1. Ba2SbCl (No. 166): HSEsol, of the electrons alone, at long wavelengths birefringence 0.257, refractive index 2.418